First-principles data

transition-state theory on rev-vdW-DF2//r²SCAN+rVV10 predicts that bis(ethylcyclopentadienyl)ruthenium adsorbed on a full inhibitor layer of pyridine (bound by pyridine → C5H4N* + ½ H2; 4.7 per nm²) on clean (110) surface of tungsten (1.48 nm² cell, gas at 10 Pa) (remark: not checked against measurements; with estimated vibrations) has a log10 of the equilibrium fractional coverage by the intact molecule, ignoring reactions (250 °C) of -8.9.

transition-state theory on rev-vdW-DF2//r²SCAN+rVV10 gives tricarbonyl(trimethylenemethane)ruthenium adsorbed on a full inhibitor layer of acetylacetone (enol) (bound by Hacac + NH2* → C5H7O2* + NH3; 3.4 per nm²) on amorphous Si3N4 with 4.3 NH2 and 4.3 NH per 100 Å² of surface (1.16 nm² cell, gas at 10 Pa) (remark: not checked against measurements; one patch of a glass that a learned potential made; the slab has a lower form; with estimated vibrations) a log10 of the equilibrium fractional coverage by the intact molecule, ignoring reactions (250 °C) of -10.4.

transition-state theory on optB88-vdW//r²SCAN+rVV10 predicts that H2 adsorbed on a full inhibitor layer of 3-hexyne (bound by hexyne + H* → C6H11*; 2.5 per nm²) on a-HfO2 with an OH site density of 6.7 sites/nm² (1.19 nm² cell, gas at 10 Pa) (remark: r2SCAN+rVV10 missed its lab check on layers' densities and losses; one patch of a glass that a learned potential made) has a log10 of the equilibrium fractional coverage by the intact molecule, ignoring reactions (250 °C) of -8.4.

transition-state theory on optB88-vdW//r²SCAN+rVV10 gives MoOCl4 adsorbed on a full inhibitor layer of butylphosphonic acid (bound by BuPO3H2 → PC4H10O3* + ½ H2; 5.9 per nm²), less one molecule per cell, on clean (110) surface of molybdenum (1.54 nm² cell, gas at 10 Pa) (remark: not checked against measurements; each molecule is taken to wait as the bound ion; the adsorbed precursor is ionized, so this holds only at about one per cell; the reference layer relaxed to a lower form; with estimated vibrations) a log10 of the equilibrium fractional coverage by the intact molecule, ignoring reactions (400 °C) of 0.0.

transition-state theory on r²SCAN+rVV10 gives HfCl4 adsorbed on a full inhibitor layer of HCOOH (bound by HCOOH → CHO2* + ½ H2; 6.7 per nm²), less one molecule per cell, on clean (111) surface of copper (1.48 nm² cell, gas at 10 Pa) (remark: not checked against measurements; with estimated vibrations) a log10 of the equilibrium fractional coverage by the intact molecule, ignoring reactions (250 °C) of 0.0.

transition-state theory on HSE06-D3(BJ)//r²SCAN+rVV10 predicts that TiCl4 adsorbed on methylated amorphous SiO2 with 2.8 Si-CH3/nm² and 1.4 OH/nm² (model of SiOCH) (1.45 nm² cell, gas at 10 Pa) (remark: not checked against measurements; one patch of a glass that a learned potential made; the slab may have a lower form) has a log10 of the equilibrium fractional coverage by the intact molecule, ignoring reactions (250 °C) of -6.9.

transition-state theory on HSE06-D3(BJ)//r²SCAN+rVV10 predicts that bis(cyclopentadienyl)dihydridomolybdenum adsorbed on a full inhibitor layer of acetylacetone (enol) (bound by Hacac + OH* → C5H7O2* + H2O; 3.6 per nm²), less one molecule per cell, on a-Al2O3 with an OH site density of 7.2 sites/nm² (1.11 nm² cell, gas at 10 Pa) (remark: not checked against measurements; one patch of a glass that a learned potential made; the slab has a lower form; with estimated vibrations) has a log10 of the equilibrium fractional coverage by the intact molecule, ignoring reactions (250 °C) of -7.2.

transition-state theory on rev-vdW-DF2//r²SCAN+rVV10 predicts that trichloro(cyclopentadienyl)hafnium adsorbed on a full inhibitor layer of bis(dimethylamino)dimethylsilane (bound by SiMe2(NMe2)2 → SiC6H17N2* + ½ H2; 1.9 per nm²), less one molecule per cell, on clean (0001) surface of ruthenium (1.57 nm² cell, gas at 10 Pa) (remark: not checked against measurements; with estimated vibrations) has a log10 of the equilibrium fractional coverage by the intact molecule, ignoring reactions (250 °C) of 0.0.

transition-state theory on rev-vdW-DF2//r²SCAN+rVV10 gives MoCl5 adsorbed on a full inhibitor layer of 3-hexyne (bound by hexyne → C6H9* + ½ H2; 2.8 per nm²), less one molecule per cell, on TiN(100) (clean surface) (1.78 nm² cell, gas at 10 Pa) (remark: not checked against measurements; its electronic state is in doubt; with estimated vibrations) a log10 of the equilibrium fractional coverage by the intact molecule, ignoring reactions (400 °C) of 0.0.